DFT results

| Formula | System | Theory | Remark | Shift of the onset of the O K-edge absorption (relative to the same atom without the defect) [eV] | Shift of the centroid of the O K-edge absorption (relative to the same atom without the defect) [eV] |
|---|---|---|---|---|---|
| amorphous In-Zn-O with In:Zn = 1:2 | O atom (neighbours Zn at 1.98 Å (which has 4 O), In at 2.18 Å (5 O), In at 2.23 Å (6 O), Zn at 2.24 Å (3 O); 3.2 Å from the defect) at an O vacancy (charge 0; the missing O was bonded to 3 Zn; nearest metals Zn at 1.5 Å, Zn at 1.7 Å, Zn at 1.7 Å, Zn at 2.9 Å and Zn at 3.2 Å) | r2SCAN with a full core hole | such values missed their lab check; a learned potential made the glass | -0.33 | -0.08 |